Computed values

formula & space group & system & theory & result & lab value \\
\hline
trigonal CrV$_{2}$WN$_{4}$ & P3m1, no. 156 & P3m1-type order, 9% pairs of dissimilar atoms & DFT-r2SCAN & D$_{calc}$ 9.168 g cm⁻³; mean NN distance 2.072 angstrom & - \\
L12 TiAl3 & Pm-3m & -2% uniaxial strain along [110] & DFT (LDA) & theoretical electronic band gap 0.00 eV & unstrained TiAl3 (phase not stated): band gap = 0 eV (metallic, no gap) \\
tetragonal Ba$_{3}$CaAg$_{4}$Se$_{2}$Te$_{2}$F$_{4}$ & I4mm, no. 107 & (001) plane strained biaxially by +0.8% & DFT-HSE06 & V/N 23.1 Å³/atom & - \\
NaTbSe2 & R-3m & - & EV93 & largest local spin magnetic moment μ$_{spin}$ 5.742 μ_B & - \\
orthorhombic Au$_{2}$Ag$_{3}$ & Immm, no. 71 & shear strain of +3.6% between the [010] and [100] directions & DFT-r2SCAN & N(E) within ~0.2 eV of E$_{F}$ 0.236 states/eV per atom; energy difference ΔE with respect to the unstrained lattice 2.955 meV atom⁻¹; shearing stress (τ) 1.463 GPa & - \\
orthorhombic LaZnGa & Imm2, no. 44 & - & DFT-r2SCAN & enthalpy of formation -0.61 eV/atom & - \\
orthorhombic Co$_{3}$P$_{2}$O$_{8}$ & Cmce, no. 64 & - & DFT-HSE06 & net spin moment 0.69 μB/atom & - \\
tetragonal TaRh & P4/mmm, no. 123 & - & PET-OMat-S (machine-learned potential) & G$_{Hill}$ 67.17 GPa; Young's modulus E in the Hill approximation 183.3 GPa; stiffness matrix element C11 341.0 GPa; stiffness matrix element C12 141.7 GPa; stiffness matrix element C13 185.3 GPa; stiffness matrix element C33 332.4 GPa & - \\
trigonal In$_{3}$Ga$_{5}$Se$_{5}$S$_{3}$ & P3m1, no. 156 & pressurized to 0.5 GPa & SCAN & theoretical smallest valence-to-conduction band gap at the same k-point 1.167 eV & - \\
orthorhombic BeHg$_{4}$Se$_{3}$Te$_{2}$ & Imm2, no. 44 & - & DFT-r2SCAN & theoretical electronic band gap 0.00 eV & - \\
triclinic C$_{24}$H$_{16}$F$_{4}$I$_{2}$N$_{2}$ & P$\bar{1}$, no. 2 & - & RS-DDH & theoretical smallest valence-to-conduction band gap at the same k-point 5.338 eV & - \\
VCrO2 & R-3m & spins up-up-down & WC & net spin moment 0.21 μB/atom & - \\